r2SCAN meta-GGA gives tetragonal Y2LiSi2 (No. 127) a width of the hyperbolic range of photon energy of 0.00 eV, a lightness L* of 72, a yellowness b* of -1, a least plasma energy over polarisations of 2.50 eV, a plasmonic quality −ε1/ε2 at 300 nm of 0.10 and a contrast of the reflectance between polarisations at 300 nm of 2 points. r2SCAN meta-GGA gives YCoSi2 (Cmcm) a width of the hyperbolic range of photon energy of 0.00 eV, a chroma C* of 1, a lightness L* of 69, a redness a* of 1, a yellowness b* of -1 and a least plasma energy over polarisations of 2.81 eV. r²SCAN+rVV10 gives tetragonal In2Mg2Sr (No. 139) a width of the hyperbolic range of photon energy of 0.00 eV, a chroma C* of 15, a lightness L* of 82, a redness a* of 0.00, a yellowness b* of 15 and a least plasma energy over polarisations of 4.92 eV. r2SCAN meta-GGA gives hexagonal GaCaGe (No. 194) a width of the hyperbolic range of photon energy of 0.00 eV, a chroma C* of 2, a lightness L* of 77, a redness a* of 1, a yellowness b* of 1 and a least plasma energy over polarisations of 1.84 eV.